DFT results

When the CrBr$_{3}$ (0001)/MgSb$_{2}$O$_{6}$ (001) interface is calculated with r²SCAN+rVV10, the work of separation is 0.31 J/m^2, the shortest distance across the interface is 3.23 Å and the interfacial dipole energy is -0.48 eV.
We ran r²SCAN+rVV10 on the Cr$_{2}$O$_{3}$ (01$\bar{1}$2)/Si$_{3}$Ge (112) [diamond structure (110)] interface and found that its work of separation is 1.73 J/m^2, its shortest distance across the interface is 1.73 Å and its interfacial dipole energy is -0.97 eV.
When the MgNb$_{2}$O$_{6}$ (010)/rhombohedral Al$_{2}$O$_{3}$ (01$\bar{1}$2) interface is calculated with r²SCAN+rVV10, the work of separation is 2.38 J/m^2, the shortest distance across the interface is 1.86 Å and the interfacial dipole energy is -0.24 eV.
When the GaSb (100)/SrTiO$_{3}$ (100) interface is calculated with r²SCAN+rVV10, the work of separation is 0.78 J/m^2, the shortest distance across the interface is 2.01 Å and the interfacial dipole energy is 0.67 eV.
When the Mo$_{3}$B$_{2}$ (201)/cubic SrZrO$_{3}$ (110) interface is calculated with r²SCAN+rVV10 (remark: this method failed a lab check: work of separation), the work of separation is 2.17 J/m^2.
We ran r²SCAN+rVV10 on the CoPt (001)/PtSn (10$\bar{1}$0) interface and found that its work of separation is 2.74 J/m^2, its shortest distance across the interface is 2.61 Å and its contact potential difference is 0.73 eV.
We ran r²SCAN+rVV10 on the MnIr (110)/Fe$_{3}$Al$_{2}$Si$_{4}$ (001) interface and found that its work of separation is 5.90 J/m^2, its shortest distance across the interface is 2.37 Å and its contact potential difference is 0.21 eV.
When the TiAl (001)/Cu$_{2}$MgSiSe$_{4}$ (110) interface is calculated with r²SCAN+rVV10 (remark: this method failed a lab check: work of separation), the work of separation is 2.85 J/m^2.
We ran r²SCAN+rVV10 on the interface between Cu (111) and cubic perovskite-structured KMgF$_{3}$ (110) (remark: this method failed a lab check: a work of adhesion's change between two substrates) and found that its work of separation is 0.51 J/m^2, its min(W$_{sep}$, 2γ_metal) is 0.51 J/m^2 and its contact angle is 136 °.
We ran r²SCAN+rVV10 on the CuSe$_{2}$ (101)/LaGa$_{2}$ (10$\bar{1}$2) interface and found that its work of separation is 2.63 J/m^2, its shortest distance across the interface is 2.49 Å and its contact potential difference is 2.51 eV.
We ran r²SCAN+rVV10 on the TaS$_{2}$ (0001)/A15 W (111) interface and found that its work of separation is 2.76 J/m^2, its shortest distance across the interface is 2.33 Å and its contact potential difference is 1.82 eV.
When the Pt (111)/Sn$_{2}$S$_{3}$ (001) interface is calculated with r²SCAN+rVV10 (remark: this method failed a lab check: work of separation), the work of separation is 1.35 J/m^2.